{"compound": "chalcopyrite InCuTe2", "lab value": "band gap = 0.98 eV (chalcopyrite)", "method": "evGW@r2SCAN", "calculated maximum bandgap in the neighbourhood of the Fermi energy [eV]": 0.528, "calculated E_gap (HOMO-LUMO) [eV]": 0.528}